Simulation summary

Formula; Space group; System; Theory; Remark; Surface energy σ [J m-2]; measured
Ga2SbS4; I4/m; (100) slab, 14.4 Å thick film; MACE-MPA-0 (machine-learned potential); -; 0.08; -
Ti2NiAl; I4/mmm; (100) surface, 6.2 Å film; GGA-PBEsol; -; 2.02; -
Hf2TiC2; C2/m; (001) surface, 11.7 Å film; vdW-DF3-opt1; doubtful: it includes the strain energy of another functional's geometry; 2.26; -
La2AuCu; Pmn21; (110) slab, 7.9 Å thick film; GGA-PBEsol; -; 1.04; -
Ti5Nb2; C2/c; (001) slab, 5.4 Å thick film; r²SCAN; doubtful: the cells may differ in a second way, such as a distortion that only some of them made, so their differences needn't come from the stated change; 2.18; -
Cu2SnS2Se; Cmc21; (110) slab, 11.6 Å thick film; r²SCAN; -; 0.44; -
barium thioaluminate; P4/nbm; (100) slab, 15.3 Å thick film; r²SCAN; -; 0.28; -
RhPt2Pd8; C2/m; (001) surface, 5.9 Å film; PET-OMat-S (machine-learned potential); -; 1.78; -
Mg2LaAu4Zn; R-3m; (10-10) surface, 6.5 Å film; PET-MAD-S 1.6 (machine-learned potential); -; 1.11; -
La2PtAl; R3m; (11-20) slab, 13.6 Å thick film; optPBE-vdW; doubtful: it includes the strain energy of another functional's geometry; 1.08; -
FePdNi4; C2/m; (100) surface, 15.1 Å film; GGA-PBEsol; -; 2.59; -
theta-alumina; C2/m; (100) slab, 11.5 Å thick film; rigid-ion Morse (force field); -; 1.72; Al2O3 (phase not stated): mean surface energy 0.905 J/m² (polycrystal)
CaNi4Ge6; I-42m; (001) surface, 8.7 Å film; r²SCAN; -; 0.68; -
BaPdZn2; Cmcm; (001) slab, 3.8 Å thick film; MACE-MPA-0 (machine-learned potential); -; 0.69; -
orthorhombic CaVO3; -; (100) slab, 10.6 Å thick film; GGA-PBEsol; doubtful; 1.19; -
hexagonal YH3O3; P63/m; (0001) surface, 5.2 Å film; SCAN; doubtful: it includes the strain energy of another functional's geometry; 0.86; -
InSbTe4; C2/m; (010) slab, 8.6 Å thick film; GGA-PBEsol; -; 0.38; -
nickel(II) telluride; R3m; (11-20) slab, 5.2 Å thick film; r²SCAN; -; 0.54; -
BeTl2SiTe4; I-42m; (100) slab, 8.3 Å thick film; HISS+SOC; doubtful: it includes the strain energy of another functional's geometry; 0.16; -
RhSbO4; P21/c; (010) surface, 4.6 Å film; HSE; -; 1.34; -
CsAlTe2; C2/c; (001) slab, 11.9 Å thick film; r²SCAN; -; 0.32; -
La5YIn6; Immm; (001) slab, 8.2 Å thick film; GGA-PBEsol; -; 0.91; -
Y2Rh2Zn; C2/c; (100) slab, 9.5 Å thick film; HSE12s; doubtful: it includes the strain energy of another functional's geometry; 1.32; -
Ag4Al3; R3m; (11-20) slab, 5.8 Å thick film; GGA-PBEsol; -; 1.08; -